crystal, space group, case, functional, result
tetragonal Ag₂CdSiSe₄, "I4̄2m, no. 121", "neutral cadmium vacancy defect (Vac_{Cd}), Cd-rich limit", r2SCAN+rVV10, E_f (unrelaxed) 2.90 eV
SmMgPt, P-62m, "neutral Sm vacancy, Sm-rich", DFT-r2SCAN, E_f (unrelaxed) 3.20 eV
orthorhombic Ba₄CaCu₂O₆(CO₃), "Amm2, no. 38", "neutral carbon vacancy defect (Vac_{C}), C-rich limit", DFT-r2SCAN, E_f (unrelaxed) 8.76 eV; change in net magnetic moment 2 μ_B
trigonal zirconium(IV) molybdate (ZrMo₂O₈), "P3̄m1, no. 164", "neutral oxygen vacancy defect (Vac_{O}), Wyckoff position 2d (1/3, 2/3, 0.62), O-rich conditions", r2SCAN+rVV10, E_f (unrelaxed) 5.14 eV; change in net magnetic moment 0.0 μ_B
ScNiC2, P4/nmm, "neutral Sc vacancy, Sc-rich", DFT-r2SCAN, E_f (unrelaxed) 5.48 eV
tetragonal Zr₄MnBi₂, "I4/mcm, no. 140", "neutral manganese vacancy defect (Vac_{Mn}), Mn-rich limit", DFT-r2SCAN, E_f (unrelaxed) 2.97 eV
clinoenstatite (magnesium metasilicate), "P2₁/c, no. 14", "neutral silicon vacancy defect (Vac_{Si}), 4e site (0.46, 0.16, 0.25), under Si-rich conditions", DFT-r2SCAN, E_f (unrelaxed) 16.15 eV; change in net magnetic moment 2 μ_B
MnCoAl2, P4/mmm, "neutral Mn vacancy, Mn-rich", DFT-r2SCAN, E_f (unrelaxed) 1.45 eV
Sc2Ti2GeSi, P4mm, "neutral Sc vacancy, site 1a at 0 0 0, Sc-rich", DFT-r2SCAN, E_f (unrelaxed) 3.75 eV
orthorhombic barium carbonate, "Pnma, no. 62", "neutral carbon vacancy defect (Vac_{C}), C-rich limit", DFT-r2SCAN, E_f (unrelaxed) 10.19 eV
hexagonal yttrium orthoscandate (YScO₃), "P6₃cm, no. 185", "neutral yttrium vacancy defect (Vac_{Y}), 4b position, (x, y, z) = (1/3, 2/3, 0.04), Y-rich chemical potential", DFT-r2SCAN, E_f (unrelaxed) 15.97 eV
monoclinic CoTi₂S₄, "C2/m, no. 12", "neutral titanium vacancy defect (Vac_{Ti}), Ti-rich limit", DFT-r2SCAN, E_f (unrelaxed) 4.44 eV
rhombohedral Sr₃ZnPtO₆, "R3̄c, no. 167", "neutral platinum vacancy defect (Vac_{Pt}), Pt-rich limit", DFT-r2SCAN, E_f (unrelaxed) 7.64 eV
hexagonal Laves phase ScRu₂, -, "neutral scandium vacancy defect (Vac_{Sc}), Sc-rich limit", DFT-r2SCAN, E_f (unrelaxed) 4.48 eV